crystal; system; functional; remark; change in transition-state energy from the clean surface, with both energies relative to the gas [eV]
reaction Al(CH3)3* → Al(CH3)2* + CH3* on Al-terminated RuAl(100) precovered with 2.5 (EtCp) per nm²; 1.61 nm² cell; RPBE//rev-vdW-DF2; "the barrier may be far too high, as the path may not begin at the reactant's lowest pose; the saddle has no imaginary mode on a rigid slab; the layer rearranges into a higher form than its reference, and a lower one may exist; the search may have missed a lower arrangement of the layer; it binds differently on the clean surface; the clean surface's cell may differ in width"; 1.90
reaction Ir(C2H4)2(Cp)* → Ir(C2H4)2* + (Cp)* on Ir(111) precovered with 5.0 O per nm²; 1.61 nm² cell; r2SCAN+rVV10//rev-vdW-DF2; "the same calculation in rev-vdW-DF2 missed its lab check on clean surfaces' barriers; the clean surface's value is doubtful; the saddle is mainly another motion than the bond's breaking"; 0.39
the reaction Ru(PhEt)(chd)* → Ru(chd)* + PhEt* on Ru(10-15) precovered with 1.2 PhEt per nm²; 1.69 nm² cell, PhEt: ethylbenzene, chd: 1,3-cyclohexadiene; r2SCAN+rVV10//rev-vdW-DF2; "the same calculation in rev-vdW-DF2 missed its lab check on clean surfaces' barriers; the saddle has no imaginary mode on a rigid slab; the clean surface's value is doubtful"; 0.79
reaction Rh(hfac)(CO)2* → Rh(CO)2* + hfac* on Rh(211) precovered with 5.6 Al per nm²; 1.78 nm² cell, hfac: hexafluoroacetylacetonate; rev-vdW-DF2; "this method missed its lab check on clean surfaces' barriers; it binds differently on the clean surface; DFT didn't follow the whole path; the clean surface's value is doubtful"; -0.10
formation of Mo(PF3)5* and PF3* from Mo(PF3)6* on molybdenum (110) precovered with NH at an areal density of 6.8 × 10¹⁴ cm⁻²; 1.75 nm² cell; rev-vdW-DF2; "this method missed its lab check on clean surfaces' barriers; only an estimate, as no saddle converged; the clean surface's value is doubtful"; -0.04
reaction Ti(N(CH3)2)2Cl2* → Ti(N(CH3)2)Cl2* + N(CH3)2* on Si-terminated C54-TiSi2(111) precovered with 13.9 H per nm²; 1.36 nm² cell; r2SCAN+rVV10//rev-vdW-DF2; "the same calculation in rev-vdW-DF2 missed its lab check on clean surfaces' barriers; the surface itself rearranges; the layer rearranges into a higher form than its reference, and a lower one may exist; may include a further rebuilding of the surface; getting through the layer probably has a higher barrier; it binds differently on the clean surface"; 1.01
reaction Ni(iPr-amd)2* → Ni(iPr-amd)* + iPr-amd* on Al/Ni-terminated NiAl(110) precovered with 8.5 H per nm²; 1.64 nm² cell, iPr-amd: N,N'-diisopropylacetamidinate; r2SCAN+rVV10//rev-vdW-DF2; "the same calculation in rev-vdW-DF2 missed its lab check on clean surfaces' barriers; the barrier may be far too high, as the path may not begin at the reactant's lowest pose; the surface itself rearranges; the clean surface was searched harder than the layer; DFT didn't follow the whole path; it binds differently on the clean surface"; 1.07
reaction Nb(Cp)* → Nb(cyclo[CCHCHCHCH])* + H* on Si-terminated NbSi2(10-12) precovered with 15.6 Si per nm²; 1.53 nm² cell; r2SCAN+rVV10//rev-vdW-DF2; "the same calculation in rev-vdW-DF2 missed its lab check on clean surfaces' barriers; the layer has a lower arrangement that the search missed; the saddle has no imaginary mode on a rigid slab; the surface itself rearranges; counts from the reactant's rearranged layer; the layer is metastable; the barrier may be too low, as DFT didn't follow the whole path; the saddle is mainly another motion than the bond's breaking"; 0.32
reaction Sc(N(CH3)2)3* → Sc(CH3NCH2)(N(CH3)2)2* + H* on Al/Sc-terminated Al3Sc(111) precovered with 3.4 CH3CH(CH2)CH3 per nm²; 2.03 nm² cell; RPBE//rev-vdW-DF2; it binds differently on the clean surface; 4.58